Si(100)-(2×1), with one OH and one H on each dimer, and every OH on the same side of the row, band of the antisymmetric Hf-Cl stretch of Cl bonded to Hf (one mode per cell) at the reacting site after the step O-H* + HfCl4 → O-HfCl3* + HCl, 1.2 nm² cell
functional: r2SCAN+rVV10
remark: not checked against measurements; this method's intensities are noisy on Si and Ge, and weak ones by twofold or more; the product may have lower forms; less sure, as it couples to atoms that were held
I_IR per cell (E ⊥ surface): 17 km/mol

OH-terminated α-cristobalite SiO₂(101) with 4.9 single Si-OH groups per nm², band of the O-H stretch of hydrogen-bonded OH bonded to Si (the higher in wavenumber of 2 such; one mode per cell) at the reacting site after the step O-SiH3* + H2O → O-SiH2(OH)* + H2 (earlier: SiH3(NiPr2) binds at O-H and loses NiPr2 as HNiPr2), supercell cross-section 1.6 nm²
functional: rev-vdW-DF2
remark: not checked against measurements; the product may have lower forms
I_IR per cell (E ⊥ surface): 63 km/mol